Simulation summary

crystal & space group & case & method & remark & result \\
\hline
tetragonal Ti4Fe3Ir intermetallic & P4/mmm & - & r2SCAN meta-GGA & doubtful & unit-cell edge length a 2.997 Å; c-axis lattice parameter 12.12 Å; ρ 8.408 g/cc; avg. NN distance r_NN 2.573 Å; average bond length from Ir to its 14 closest atoms 2.826 Å \\
monoclinic ordered HgSe0.5S0.5 & P21/m & - & rev-vdW-DF2 & doubtful & directionally averaged hole effective mass (harmonic mean) 0.756 m₀ \\
monoclinic ordered CdS0.2Te0.6Se0.2 & Cm & - & DFT (PBEsol) & - & volume per atom 24.7 Å^3/atom \\
hexagonal vanadium iron germanide (V2Fe3Ge) & P63/mmc & neutral vacant vanadium site, 36 atoms/cell & r2SCAN meta-GGA & doubtful & density of states within about 0.4 eV of the Fermi energy 0.737 states/eV per atom; spin polarization around the Fermi energy 4.79 %; total spin magnetic moment of the cell 29.19 μ_B; largest local spin magnetic moment μ_spin 2.303 μ_B \\
hexagonal Co12NiPd3 intermetallic & P-6m2 & - & PET-OMat-S (machine-learned potential) & - & Hill-averaged shear modulus G_H 84.49 GPa; E_VRH 218.7 GPa; elastic tensor component C11 305.6 GPa; elastic tensor component C12 130.2 GPa; elastic tensor component C13 99.01 GPa; elastic tensor component C33 325.1 GPa \\
K4ThO4 & C2/m & (010) surface, 3.7 Å film & DFT (PBEsol) & - & calculated direct gap E_g,dir 1.225 eV \\
monoclinic titanium tin tantalum selenide (TiSn2TaSe8) & C2/m & - & HSE06+D3(BJ) & - & density of states within about 0.4 eV of the Fermi energy 0.245 states/eV per atom \\
tetragonal Cu3SbSe4 & I-42m & substitutional Zr on the Sb site, 1 out of 4 & r2SCAN+SOC & - & density of states within about 0.4 eV of the Fermi energy 0.399 states/eV per atom \\
rhombohedral indium chromium oxide (InCrO3) & R-3 & (10-11) surface plane, film thickness 8.6 Å & r2SCAN+rVV10 & doubtful: it includes the strain energy of another functional's geometry & surface formation energy 2.07 J/m2 \\
trigonal titanium manganese fluoride (Ti2MnF9) & P-3m1 & substitutional Zr on the Ti site, with 25% zirconium & DFT (PBEsol) & - & density of states within about 0.4 eV of the Fermi energy 0.392 states/eV per atom; spin polarization around the Fermi energy 78.97 %; total spin magnetic moment of the cell 12 μ_B; largest local spin magnetic moment μ_spin 4.278 μ_B \\
monoclinic ruthenium bismuth arsenide (RuBiAs) & P21/c & (001) surface plane, film thickness 9.0 Å & r2SCAN meta-GGA & - & avg. NN distance r_NN 2.474 Å; z_max − z_min of the slab's atomic positions 7.053 Å; shortest interatomic distance 2.312 Å \\
tetragonal Sc3Cu2 intermetallic & P4/mmm & - & PET-OMat-S (machine-learned potential) & - & volume per atom 18.7 Å^3/atom \\